amorphous SiO2 with 4.1 OH per nm², reaction OH* + imidazole → N2C3H3* + H2O, 1.45 nm² cell
functional: HSE06-D3(BJ)//r2SCAN+rVV10
remark: r2SCAN+rVV10 missed its lab check on barriers; one patch of a glass that a learned potential made; the reference surface relaxed to a lower form; the slab has a lower form
transition-state energy (relative to the separated reactants): 0.85 eV

amorphous Al2O3 surface with an OH density of 7.2 nm⁻², reaction HexSH → C6H13S* + H* (by S-H scission; HexSH = hexanethiol), cell footprint 1.11 nm²
functional: ωB97M-V//r2SCAN+rVV10
remark: r2SCAN+rVV10 missed its lab check on barriers; one patch of a glass that a learned potential made; the slab has a lower form
transition-state energy (relative to the separated reactants): -0.28 eV